Ru3Fe on amorphous HfO2 | r2SCAN meta-GGA (remark: a learned potential made the glass; this method failed a lab check: effective work function on HfO₂) | effective workfunction Φ_eff 4.384 eV
crystalline Hf3NbN4/Al2O3 gate stack, interfacial oxygen 4.5 nm⁻² | r2SCAN meta-GGA (remark: a learned potential made the glass; this method failed its lab check) | effective workfunction Φ_eff 4.608 eV
crystalline Tc3Zr/ZrO2 gate stack, interfacial oxygen 7 nm⁻² | r2SCAN meta-GGA (remark: a learned potential made the glass; this method failed its lab check) | effective workfunction Φ_eff 4.065 eV
Ru3Lu on amorphous ZrO2 | r2SCAN meta-GGA (remark: a learned potential made the glass; this method failed a lab check: effective work function on HfO₂) | effective workfunction Φ_eff 4.025 eV
crystalline Zr3TiN4 on amorphous ZrO2 | r2SCAN meta-GGA (remark: a learned potential made the glass; this method failed its lab check) | effective workfunction Φ_eff 3.514 eV
crystalline W3MoC4/HfO2 gate stack, interfacial oxygen 2 nm⁻² | r2SCAN meta-GGA (remark: a learned potential made the glass; this method failed its lab check) | effective workfunction Φ_eff 4.728 eV
largely disordered Zn3W/ZrO2 gate stack, interfacial oxygen 2 nm⁻² | r2SCAN meta-GGA (remark: a learned potential made the glass; this method failed its lab check) | effective workfunction Φ_eff 4.117 eV
largely disordered Ca3Pb/ZrO2 gate stack, interfacial oxygen 2 nm⁻² | r2SCAN meta-GGA (remark: a learned potential made the glass; this method failed its lab check) | effective workfunction Φ_eff 3.527 eV